DFT results

h-boron nitride [P6$_{3}$/mmc, No. 194], B-on-N antisite complexed with a Si-for-B substitution, at the measured lattice, charge 0, spin 1/2, about Cs symmetry, nucleus: N with 3 B at 1.43 to 1.46 Å, 2.73 Å from the atom with the most spin, mean of 2 alike; HSE; principal ¹⁴N hyperfine value (smallest in size): -0.70 MHz; principal ¹⁴N hyperfine value (middle in size): -1.06 MHz; principal ¹⁴N hyperfine value (largest in size): 1.59 MHz; core-polarization part of the isotropic ¹⁴N hyperfine coupling: -0.79 MHz
aluminium nitride, C-for-N substitution complexed with a Mg-for-Al substitution, charge +1, spin 1/2, about C1 symmetry, nucleus: N with 4 Al at 1.85 to 1.90 Å, 3.09 Å from the atom with the most spin; HSE (remark: this charge is never the stable one); principal ¹⁴N hyperfine value (smallest in size): 4.97 MHz; principal ¹⁴N hyperfine value (middle in size): 5.00 MHz; principal ¹⁴N hyperfine value (largest in size): 11.7 MHz; core-polarization part of the isotropic ¹⁴N hyperfine coupling: -2.06 MHz
gallium mononitride, Be-for-Ga substitution complexed with a P-for-N substitution, charge 0, spin 1/2, about Cs symmetry, nucleus: N with 1 Be at 1.74 Å and 3 Ga at 1.94 to 1.97 Å, 3.02 Å from the atom with the most spin; HSE; principal ¹⁴N hyperfine value (smallest in size): 5.71 MHz; principal ¹⁴N hyperfine value (middle in size): 5.88 MHz; principal ¹⁴N hyperfine value (largest in size): 17.6 MHz; core-polarization part of the isotropic ¹⁴N hyperfine coupling: -3.84 MHz